cubic silicon carbide [F4̄3m], uniaxial deformation normal to the (111) planes, Poisson effect suppressed
functional: r2SCAN
in-plane normal stress (along [1-10], at the highest stress, positive in tension): 2.49 GPa
in-plane normal stress (perpendicular to [1-10] in the plane, at the highest stress, positive in tension): 2.49 GPa
shortest Si-C distance (among the unstrained crystal's neighbours, at the highest stress): 1.9 Å
longest Si-C distance (among the unstrained crystal's neighbours, at the highest stress): 2.23 Å

orthorhombic hafnia [Pca2₁], complex of tantalum on the hafnium site and the hydrogen interstitial, charge -3, spin 1/2, about C1 symmetry, nucleus: H with 1 Ta at 1.79 Å and 2 Hf at 2.04 to 2.22 Å, part of the defect, 1.79 Å from the atom with the most spin
functional: HSE06
remark: the electron may be partly the host's own
principal ¹H hyperfine value (smallest in size): -13.4 MHz
principal ¹H hyperfine value (middle in size): -27.2 MHz
principal ¹H hyperfine value (largest in size): -42.1 MHz

cubic vanadium nitride [Fm3̄m], shear plane (111), shear direction [112̄], remaining stresses zero
functional: r2SCAN
remark: in r2SCAN the structure is unstable, or nearly so, even before it's strained
shortest V-N distance (among the unstrained crystal's neighbours, at the highest stress): 1.82 Å
longest V-N distance (among the unstrained crystal's neighbours, at the highest stress): 2.43 Å

α-quartz SiO₂(0001) (9.7 geminal silanols per nm²) with 6.3 OH per nm² replaced by Cl, one impact of a neutral 50 eV Ar atom, perpendicular incidence, path 1.52 Å from Cl lying 0.7 Å above the top and 1.33 Å from O lying 2.2 Å below the top, slab temperature 0 K, at the time of largest force on the projectile
functional: r2SCAN molecular dynamics
remark: one trajectory, not a mean
force on the projectile: 23.9 eV/Å
distance from the projectile to the nearest O atom: 1.65 Å
depth of the projectile (below the host's highest atom, negative above it): 1.49 Å

(110) surface of silicon with every outermost atom terminated by a single hydrogen atom, etch step (*Si)(*SiH)2SiI + HI(g) → (*Si)(*SiH)SiI2 + *SiH2 (HI breaking the Si-Si chain bond), periodic slab with a lateral area of 1.25 nm²
functional: r2SCAN+rVV10
zero-point correction to the adsorption energy before reaction: 0.02 eV
zero-point correction to the reaction energy (from the separated reactants to the product): 0.04 eV

reaction Al(acac)Cl* → AlCl* + acac* on Al-terminated NiAl(100), acac: acetylacetonate
functional: rev-vdW-DF2
remark: this method puts whole depositions too far uphill
reaction energy (each species adsorbed separately): 0.09 eV

diamond (111) face with all other surface sites capped by H atoms, reaction H(g) + F* → HF(g) (abstraction by a radical) at a surface C atom, neighbouring C site occupied by H, cell area 0.88 nm²
functional: ωB97M-V//r2SCAN+rVV10
remark: not checked against measurements
adsorption energy before reaction (negative if bound): 0.01 eV
reaction energy (from the separated reactants to the separated products): -0.71 eV
reaction energy (from the separated reactants to the adsorbed products, before desorption): -0.75 eV
desorption energy of the gaseous product: 0.04 eV

CHOH adsorbed on Ir(211) precovered with 12.8 F per nm², 1.09 nm² cell
functional: rev-vdW-DF2
net Bader charge on the adsorbate: 0.46 e
work function change on adsorption: 0.00 eV
highest harmonic wavenumber of the adsorbate: 2902 cm-1

the reaction CH3CH* → CH3C* + H* on Al-terminated D023-ZrAl3(110)
functional: r2SCAN+rVV10//rev-vdW-DF2
remark: not checked against measurements
reaction energy (each species adsorbed separately): 0.53 eV

Ga₂O₃ with an amorphous structure, O atom (bonded to 3 Ga; 3.77 Å from the defect) at an O vacancy holding one H (charge -1; as H on metal; the missing O was bonded to 3 Ga; nearest metals Ga at 1.9 Å, Ga at 1.9 Å, Ga at 2.0 Å, Ga at 2.6 Å and Ga at 3.2 Å)
functional: HSE06 on r2SCAN geometries
remark: such values missed their lab check; a learned potential made the glass; metals trap two of the electrons
quadrupole coupling C_Q of ¹⁷O: 5.25 MHz

amorphous Ga-Zn mixed oxide with a molar Ga-to-Zn ratio of 1:5, O atom (bonded to 4 Zn; 3.93 Å from the defect) at interstitial H (charge -1; as a hydroxyl; nearest metals Zn at 2.3 Å, Zn at 2.4 Å, Zn at 2.5 Å, Ga at 2.5 Å and Zn at 2.7 Å)
functional: r2SCAN
remark: such values missed their lab check; a learned potential made the glass; metals trap two of the electrons, and in HSE06 such forms are almost never as stable as charge +1; includes a lasting rearrangement of the glass
quadrupole coupling C_Q of ¹⁷O: -1.77 MHz
field-gradient asymmetry η: 0.66

hydroxylated α-Al₂O₃(11̄02) with terminal and bridging OH densities of 4.1 and 4.1 nm⁻², band of the bend of OH bonded to three Al (the 3rd highest in wavenumber of 4 such; one mode per cell) at the reacting site after the step O-H* + SiMe3(NMe2) → O-SiMe3* + HNMe2, lateral cell size 1.2 nm²
functional: PBEsol
remark: such values missed their lab check in r2SCAN+rVV10; the product may have lower forms
harmonic wavenumber: 1161 cm-1

perfect fcc lattice of copper, tension normal to (001) at 0 K, lateral lattice fixed, no shear, smallest cell so no slip is possible, tensile stress positive
functional: r2SCAN
normal stress (at 0% strain): 0.0 GPa
normal stress (at 3% strain): 5.3 GPa
normal stress (at 6% strain): 10.1 GPa
normal stress (at 9% strain): 14.1 GPa
normal stress (at 12% strain): 17.3 GPa
normal stress (at 15% strain): 20.0 GPa

cubic ruthenium monosilicide [Pm3̄m], manganese diffusing by the vacancy mechanism, on the Ru sublattice, in a pair with one Ru vacancy
functional: PBEsol on r2SCAN geometries
remark: not checked against measurements
solute-vacancy binding energy (positive if they attract): -0.05 eV

isolated Os adatom on Pd(111)
functional: transition-state theory on PBEsol
remark: the same calculation in r2SCAN+rVV10 missed its lab check on barriers; functionals disagree on its spin; only a scale, as the barrier is under 3 kT
rate per path of hopping in the easiest direction (100 °C): 1.4e+11 s⁻¹
rate per path of hopping in the easiest direction (250 °C): 3.2e+11 s⁻¹
rate per path of hopping in the easiest direction (400 °C): 5e+11 s⁻¹

the aqueous cleavage of the Si-C bond of SiF3-CH2NH2 (a cluster model of a low-k film, as made or after a plasma) by acid hydrolysis with H3O⁺, 3 further explicit waters, etchant at 1 mol/L, an alternative to the lowest path found, associative path
functional: DLPNO-CCSD(T)/CBS//B3LYP-D4 plus ωB97M-V/SMD solvation
remark: this method missed its lab check
Gibbs energy barrier at 25 °C (largest rise from the reactants or any minimum reached first): 136.9 kJ/mol

homogeneous gas-phase protolytic reaction between SiCl(CH₃)(NH₂)₂ and NH₃ producing SiCl(NH₂)₃ and CH₄
functional: PBE0-D3(BJ)//ωB97X-D3(BJ)
remark: the same calculation in ωB97M-V missed its lab check on activation energies
activation enthalpy at 298 K (from separated reactants, singlet path): 143.7 kJ/mol

wurtzite gallium nitride [P6₃mc], complex of manganese on the gallium site and phosphorus on the nitrogen site, charge 0, spin 2, about C3v symmetry, nucleus: Ga with 4 N at 1.92 to 1.96 Å, 3.25 Å from the atom with the most spin, mean of 6 alike
functional: HSE06
quadrupole coupling eQVzz/h of ⁶⁹Ga: -7.59 MHz
field-gradient asymmetry η: 0.72
net spin on the atom (in its Voronoi cell): 0.010 electrons
net s spin on the atom (in its PAW sphere): 0.003 electrons
net p spin on the atom (in its PAW sphere): 0.005 electrons
net d spin on the atom (in its PAW sphere): 0.003 electrons

N₂_ad on the molybdenum (110) facet already bearing Cp ligands at a surface density of 2.3 nm⁻², simulation cell of 1.75 nm² in the surface plane
functional: rev-vdW-DF2
remark: this method missed its lab check on clean surfaces; the clean surface's cell may differ in width
change in adsorption energy from the clean surface (positive if weaker): -0.01 eV

amorphous GeSe2, reaction Se-Se + H2 → Se-H + H-Se of one molecule with one Se-Se bond, at one 2.41 Å bond picked for a low transition state, with the attacked Se bonded to 1 Ge and 1 Se, and the leaving Se to 1 Se and 1 Ge at an angle of 96° to the bond
functional: transition-state theory on r2SCAN+rVV10
remark: not checked against measurements; a learned potential made the glass; no tunnelling or back reaction
log10 of the prefactor in s⁻¹ (including the zero-point term, 900 °C): 11.0

amorphous In-Ga mixed oxide with a molar In-to-Ga ratio of 1:5, O atom (bonded to 3 In; 3.71 Å from the defect) at interstitial H (charge -1; as H on metal; nearest metals Ga at 1.6 Å, Ga at 2.3 Å, Ga at 2.4 Å, Ga at 2.9 Å and In at 3.2 Å)
functional: HSE06 on r2SCAN geometries
remark: such values missed their lab check; a learned potential made the glass; usually not the lowest form at this charge
quadrupole coupling C_Q of ¹⁷O: 4.35 MHz

monoclinic zirconium dioxide [P2₁/c], complex of scandium on the zirconium site and an oxygen vacancy, charge +1, on the O site with 3 Zr at 2.05 to 2.16 Å, atom: O with 2 Zr at 2.01 to 2.12 Å and 1 Sc at 2.14 Å, 2.1 Å from the defect
functional: PBEsol ΔSCF on r2SCAN geometries
remark: such values missed their lab check
core-level O 1s binding-energy shift (relative to the same site in the perfect crystal): 0.19 eV
core-level O 1s binding-energy shift (relative to the mean over O's sites in the perfect crystal): -0.04 eV

amorphous In-Zn oxide (In:Zn = 5:1), O atom (bonded to 3 In; to 4 In without the defect; 2.89 Å from the defect) at an O vacancy holding two H (charge 0; as two H on metals; the missing O was bonded to 2 In and 1 Zn; nearest metals Zn at 1.9 Å, In at 2.2 Å, In at 2.4 Å, Zn at 3.2 Å and In at 3.4 Å)
functional: HSE06 on r2SCAN geometries
remark: such values missed their lab check; a learned potential made the glass; the structure isn't a minimum in HSE06
quadrupole coupling C_Q of ¹⁷O: 4.45 MHz

one Cs atom on free-standing monolayer 1H-WSe2 with two neighbouring Se vacancies in the upper face, where it lands from below
functional: r2SCAN+rVV10
remark: this method missed its lab check
height above the sheet's mid-plane: -4.60 Å

the aqueous cleavage of the B-N bond of B(NH2)2-NHB(NH2)2 (a cluster model of boron nitride) by water (helped by H3PO4), 3 further explicit waters, etchant at 1 mol/L, a second alternative to the lowest path found, associative path
functional: ωB97M-V/SMD//B3LYP-D4
remark: this method missed its lab check
Gibbs energy barrier at 25 °C (largest rise from the reactants or any minimum reached first): 70.5 kJ/mol

aqueous conversion of [Sr(C2H7O7P2)(H2O)7]⁺ (capped square antiprismatic, singlet, ligand bound by 2 phosphoryl O, protonated at alcohol O and phosphoryl O ×3) to [Sr(C2H7O7P2)(H2O)6]⁺ (dodecahedral, singlet, ligand bound by 1 alcohol OH and 1 phosphoryl O, protonated at coordinated alcohol O and phosphoryl O ×3), balanced by liquid water; ligand, in any protonation state: 1-hydroxyethane-1,1-diphosphonate
functional: ωB97M-V/SMD//B3LYP-D4 with no outer waters
remark: not checked against measurements
standard Gibbs energy change at 25 °C: -9.2 kJ/mol

bare wurtzite ZnO(10-10), Cl atom (in Cl3Si; bonded to Si; Cl-Si 2.02 Å; one of 2 alike) of the adsorbed product of the step Si2Cl6 → SiCl3* + SiCl3* (SiCl3 = trichlorosilyl), coverage 0.75 per nm²
functional: r2SCAN ΔSCF on r2SCAN+rVV10 geometries
remark: not checked against measurements; the product may have lower forms
core-level Cl 2p3/2 binding-energy shift (relative to Cl bonded to Si in gaseous Si2Cl6): -0.99 eV
initial-state part of the Cl 2p3/2 shift (relative to Cl bonded to Si in gaseous Si2Cl6): -0.05 eV
final-state (screening) part of the Cl 2p3/2 shift (relative to Cl bonded to Si in gaseous Si2Cl6): -0.94 eV

A-type lanthana, hafnium on the lanthanum site, net spin moment: 1 μB for charge 0, 0 μB for charge -1, metastable defect configuration for charge 0
functional: DD-r2SCAN
remark: one charge is never the lowest (negative U); such values missed their lab check
vertical photoionization energy (electron release from charge -1): 1.49 eV

amorphous multicomponent oxide with In, Ga and Zn cations in a mole ratio of 1:3:6, Zn atom (bonded to 4 O at 1.96 to 2.04 Å), pristine, quenched model 6
functional: r2SCAN with semicore states
remark: such values missed their lab check; a learned potential made the glass
quadrupole coupling C_Q of ⁶⁷Zn: 20.1 MHz

wurtzite aluminum nitride [P6₃mc], complex of lithium on the aluminum site and titanium on the aluminum site, charge -2, spin 1/2, about Cs symmetry, nucleus: Al with 4 N at 1.86 to 1.92 Å, 3.26 Å from the atom with the most spin, mean of 2 alike
functional: PBEsol on HSE06 geometries
remark: the isotropic part lacks core polarization
isotropic ²⁷Al hyperfine coupling a: 13.9 MHz
axial ²⁷Al hyperfine coupling b (A∥ = a + 2b): 1.08 MHz

gas-phase dissociative electron attachment e⁻ + YCl2(OSiMe3) → YCl2 + OSiMe3⁻
functional: ωB97M-V//ωB97X-D3(BJ)
remark: not checked against measurements
thermochemical threshold energy at 0 K: 2.95 eV

diamond-cubic germanium [Fd3̄m], complex of a gallium substitutional and the fluorine interstitial, experimental cell, Q = 0, pseudo-Cs symmetry (strictly C1)
functional: r2SCAN
bond length F-Ge (at the defect, 64-site cell, one k-point): 1.862 Å
net spin moment: 0 μB